monoclinic gallium(III) oxide, (Ti(Ga)–H(i)) defect complex, on the Ga site with 6 O neighbours at a mean 2.00 Å, net spin 0 μB at charge +2 and 1 μB at charge +1, in a metastable form at charge +1 by HISS (remark: the pair isn't bound at some charges; such values missed their lab check) -> reorganisation energy λ for q = +2, starting at the q = +1 equilibrium geometry 1.16 eV, Huang–Rhys S of the final charge state +2 after a vertical transition at the geometry of charge state +1 19, effective phonon energy at charge +2, +2/+1 configuration coordinate 56 meV, reorganisation energy λ for q = +1, starting at the q = +2 equilibrium geometry 1.20 eV, Huang–Rhys S of the final charge state +1 after a vertical transition at the geometry of charge state +2 21, effective phonon energy at charge +1, +2/+1 configuration coordinate 54 meV
Si2Cl6(ads) on NbSi2(10-12) with Si termination and a precoverage of 3.9 Si/nm², 1.53 nm² cell by rev-vdW-DF2 (remark: the search may have missed a lower arrangement of the layer) -> net Bader charge of the adsorbate -0.12 e, ΔΦ_ads 0.11 eV, highest unscaled harmonic adsorbate frequency ω_max 573 cm^-1
B substituting for Si at the Σ5 (310)[001] symmetric tilt grain boundary in diamond-cubic Si, substituting for Si 3.6 Å from the boundary plane, charge -1, one solute atom per 0.94 nm² by r2SCAN meta-GGA (remark: not checked against measurements; no finite-size charge correction) -> segregation energy relative to a substitutional site in bulk Si (negative = favorable segregation) 0.02 eV
pristine Ag(111) surface, reaction TiCl4 → TiCl3* + Cl* (dissociative adsorption), 1.15 nm² cell by r2SCAN+rVV10 (remark: this method missed its lab check on barriers; a structure isn't fully relaxed) -> E_a (relative to the adsorbed state) 0.40 eV, transition-state energy relative to the separated reactants -0.49 eV, reverse reaction barrier 0.09 eV, ΔE‡_overall, largest rise from any state to a subsequent one 0.40 eV
amorphous In-Ga-Zn oxide (In:Ga:Zn = 1:1:4), O atom (bonded to 1 In and 3 Zn; 3.94 Å from the defect) at interstitial H (charge +1; as a hydroxyl; nearest metals Zn at 2.4 Å, Zn at 2.5 Å, Zn at 2.5 Å, Zn at 2.7 Å and In at 3.2 Å) by LAK on r2SCAN geometries (remark: such values missed their lab check; a learned potential made the glass) -> C_Q(¹⁷O) -3.17 MHz
reaction Ni(iPr-dad)2(g) + 19 O2(g) → Ni(s) + 12 CO2(g) + 4 HCN(g) + 14 H2O(g), iPr-dad: 1,4-diisopropyl-1,4-diazabutadiene by RPBE//rev-vdW-DF2 (remark: this method missed its lab check, putting depositions too far uphill) -> reaction energy (electronic) -72.18 eV, reaction Gibbs energy at 200 °C with all gaseous species at partial pressures of 1 bar -79.45 eV, reaction Gibbs energy at 300 °C with all gaseous species at partial pressures of 1 bar -80.94 eV, reaction Gibbs energy at 400 °C with all gaseous species at partial pressures of 1 bar -82.44 eV
sublimation 1/2 In2(C5H9O2)2(C4H9)4(s) → InC13H27O2(g) (C5H9O2 has SMILES [O-]CC1CCCO1, C4H9 has SMILES [CH2-]C(C)C), molecular crystal, space group P-1, 1 formula unit per primitive cell, hypothetical packing copied from the Al analogue by r2SCAN+rVV10//rev-vdW-DF2 (remark: the same calculation in rev-vdW-DF2 missed its lab check on differences between like compounds) -> vibrationless sublimation energy Δ_subE at 0 K 174.6 kJ/mol, sublimation enthalpy ΔH_sub at 298 K 169.9 kJ/mol
LiF(100), ligand transfer F* + PCl3 → Cl* + PFCl2, which hands Cl to a top Li atom (originally bonded to 5 F), 1.18 nm² cell by RPBE//r2SCAN+rVV10 (remark: not checked against measurements; the product has a lower form) -> reaction energy at infinite separation of both reactants and products 1.30 eV